Crystal & Space group & System & Method & r²SCAN BTE mode-averaged phonon linewidth normalized by frequency at 300 K with mass substitution on one element [%] \\
\hline
tetragonal PbWO$_{4}$ & I4$_{1}$/amd & temperature: 300, mass of: Pb, mass: 87.6 & Boltzmann equation in r2SCAN, with Pb's mass set to 87.6 & 14.97 \\